{"formula": "InNi9Sb2", "sg": "P-3m1", "xc": "WC", "DOS within ~0.4 eV of EF [states/eV per atom]": 0.696}
{"formula": "Cd4STe3", "sg": "P3m1", "xc": "DFT (PBEsol)", "lowest optical phonon frequency at Γ (imaginary shown as negative) [1/cm]": 23.15}